crystal & space group & functional & formation enthalpy [eV atom⁻¹] & measured \\
\hline
Al$_{3}$BO$_{6}$ & P2$_{1}$ & r2SCAN & -3.11 & - \\
BaGa$_{2}$H$_{2}$ & P-3m1 & r2SCAN & -0.56 & - \\
Ba2Pt2Zn & Immm & PBE & -0.67 & - \\
BeNa$_{4}$O$_{4}$Zn & I222 & r2SCAN & -1.77 & - \\
HfVAs & I4/mmm & r2SCAN & -0.87 & - \\
CaCeO$_{6}$U & P3m1 & r2SCAN+U & -3.48 & - \\
Cu$_{3}$S$_{4}$Zn$_{2}$ & Pm & r2SCAN & -0.56 & - \\
BaOs$_{2}$Si$_{2}$ & I4/mmm & r2SCAN & -0.47 & - \\
O$_{8}$PbTi$_{3}$ & P-42$_{1}$m & r2SCAN+rVV10 & -2.76 & - \\
La$_{6}$O$_{12}$W & R-3 & r2SCAN & -3.50 & La6O12W (phase not stated): formation enthalpy = -6412 kJ/mol, or -3.4977 eV/atom \\
Co$_{2}$Ge$_{2}$Pr & I4/mmm & r2SCAN & -0.53 & - \\
BaBr$_{2}$O$_{3}$ & R3m & r2SCAN & -0.92 & - \\
CsNO$_{2}$ & Cm & r2SCAN+rVV10 & -1.02 & CsNO2 (Pm-3m): formation enthalpy = -85 kcal/mol (298 K) \\
NpSi$_{3}$ & Pm-3m & r2SCAN & -0.30 & - \\
Ba$_{3}$H$_{3}$P & R-3c & r2SCAN & -0.74 & - \\
Cs$_{2}$CuF$_{6}$Rh & P-3m1 & r2SCAN & -2.19 & - \\
AcMgNi4 & F-43m & r2SCAN & -0.12 & - \\
AlCuI$_{4}$ & I-4 & r2SCAN & -0.61 & - \\
Ba$_{2}$CaH$_{6}$ & P-3 & r2SCAN & -0.62 & - \\
CaZr(BO3)2 & R-3 & r2SCAN & -3.17 & - \\
O$_{4}$SSc$_{4}$Se & P-6m2 & r2SCAN+rVV10 & -3.34 & - \\
GeKRh & Pnma & r2SCAN & -0.21 & - \\
alpha-cristobalite O$_{2}$Si & - & r2SCAN+rVV10 & -3.04 & formation enthalpy = -909.5 kJ/mol, or -3.142 eV/atom (α-cristobalite, 298 K) \\
NbSbTc & F-43m & PBE & -0.04 & - \\